With DFT-PBE, we obtain for IrO2 (space group P42/mnm) a DOS near E<sub>F</sub> (about ±0.2 eV) of 0.512 states/eV per atom.

With DFT-PBE, we obtain for the LiBC<sub>5</sub>(010) surface (space group Amm2, no. 38) (3.8 Å thick layer) a DOS near E<sub>F</sub> (about ±0.2 eV) of 0.172 states/eV per atom.

With PW91, we obtain for the ordered W<sub>0.5</sub>Mo<sub>0.5</sub>Si(10-10) surface (space group P-3m1, no. 164) (8.1 Å thick layer) a DOS near E<sub>F</sub> (about ±0.2 eV) of 0.658 states/eV per atom.

With DFT-r2SCAN, we obtain for ordered InP<sub>0.5</sub>As<sub>0.5</sub> (space group R-3m, no. 166) a DOS near E<sub>F</sub> (about ±0.2 eV) of 0.498 states/eV per atom and an average Fermi velocity of 6.833 10⁵ m/s.

Calculations on the RuRh(11-20) surface (space group R-3m, no. 166) (8.0 Å thick layer) with DFT-PBE yield a DOS near E<sub>F</sub> (about ±0.2 eV) of 1.541 states/eV per atom.

With r2SCAN+rVV10, we obtain for a (100)-cut slab of LaFeSi (thickness: approx. 8 Å, indexing: ordered cell) a DOS near E<sub>F</sub> (about ±0.2 eV) of 1.065 states/eV per atom.

Calculations on Pt<sub>2</sub>Al<sub>3</sub> (space group P-3m1, no. 164) with rSCAN yield a DOS near E<sub>F</sub> (about ±0.2 eV) of 0.163 states/eV per atom.

Calculations on the orthorhombic Ni<sub>3</sub>Sb(100) surface (4.2 Å thick layer) with DFT-PBEsol (remark: doubtful) yield a DOS near E<sub>F</sub> (about ±0.2 eV) of 1.047 states/eV per atom.

Calculations on Ti<sub>3</sub>N<sub>2</sub> (space group R-3c, no. 167) with r2SCAN+rVV10 yield a DOS near E<sub>F</sub> (about ±0.2 eV) of 0.404 states/eV per atom.

With DFT (LDA), we obtain for a two-dimensional structure of 3R-NbS<sub>2</sub> (3 monolayers) a DOS near E<sub>F</sub> (about ±0.2 eV) of 0.841 states/eV per atom.

Calculations on the (100) surface of MnP-type WP (space group Pnma) (14.2 Å film) with DFT (LDA) yield a DOS near E<sub>F</sub> (about ±0.2 eV) of 0.486 states/eV per atom.

With DFT (LDA), we obtain for the B1 ZrN(001) surface (6.8 Å thick layer) a DOS near E<sub>F</sub> (about ±0.2 eV) of 0.335 states/eV per atom.

With DFT-PBEsol, we obtain for the alpha-Fe(001) surface (18.5 Å thick layer) a DOS near E<sub>F</sub> (about ±0.2 eV) of 1.083 states/eV per atom, a spin polarization around the Fermi energy of 8.75 % and a largest single-site spin moment (m<sub>max</sub>) of 2.884 Bohr magnetons.

With DFT-r2SCAN, we obtain for the (11-20) surface of BaPtSb (space group P-6m2) (11.5 Å film) a DOS near E<sub>F</sub> (about ±0.2 eV) of 0.630 states/eV per atom.

With revPBE, we obtain for the FeCo<sub>4</sub>(110) surface (space group I4/mmm, no. 139) (5.2 Å thick layer) a DOS near E<sub>F</sub> (about ±0.2 eV) of 1.171 states/eV per atom, a spin polarization around the Fermi energy of -74.03 % and a largest single-site spin moment (m<sub>max</sub>) of 2.942 Bohr magnetons.

With DFT-r2SCAN, we obtain for the CoCuAl<sub>2</sub>(010) surface (space group Cmmm, no. 65) (5.6 Å thick layer) a DOS near E<sub>F</sub> (about ±0.2 eV) of 0.736 states/eV per atom.

Calculations on the Ni<sub>3</sub>Sn(100) surface (space group Pmmn, no. 59) (10.5 Å thick layer) with DFT (LDA) (remark: doubtful) yield a DOS near E<sub>F</sub> (about ±0.2 eV) of 0.902 states/eV per atom.

With DFT (LDA), we obtain for AuInAsCl (space group Pmn2<sub>1</sub>, no. 31) (remark: doubtful) a DOS near E<sub>F</sub> (about ±0.2 eV) of 0.154 states/eV per atom.

With DFT-PBEsol, we obtain for a (001)-cut slab of TiSi<sub>2</sub> (around 7 angstroms thick, outermost silicon swapped out for aluminum) a DOS near E<sub>F</sub> (about ±0.2 eV) of 0.825 states/eV per atom.

Calculations on the MoC(110) surface (space group F-43m, no. 216) (8.2 Å thick layer) with DFT-PBE yield a DOS near E<sub>F</sub> (about ±0.2 eV) of 0.601 states/eV per atom.

With DFT-PBE, we obtain for Ta<sub>2</sub>MoCo (space group Fm-3m, no. 225) a DOS near E<sub>F</sub> (about ±0.2 eV) of 0.688 states/eV per atom, an average Fermi velocity of 3.485 10⁵ m/s, a spin polarization around the Fermi energy of 47.92 %, a largest single-site spin moment (m<sub>max</sub>) of 0.991 Bohr magnetons, a G<sub>VRH</sub> of 92.52 GPa and a VRH Young's modulus of 243.2 GPa.

Calculations on the MnP-type PdGe(100) surface (5.9 Å thick layer) with DFT-PBE yield a DOS near E<sub>F</sub> (about ±0.2 eV) of 0.631 states/eV per atom.

Calculations on ordered Hf<sub>0.5</sub>Zr<sub>0.5</sub>N (space group P4/mmm, no. 123) with DFT-PBEsol yield a DOS near E<sub>F</sub> (about ±0.2 eV) of 0.318 states/eV per atom and an average Fermi velocity of 9.870 10⁵ m/s.

With DFT-PBE, we obtain for the (11-20) surface of Ca2P (space group R-3m) (18.7 Å film) a DOS near E<sub>F</sub> (about ±0.2 eV) of 0.532 states/eV per atom.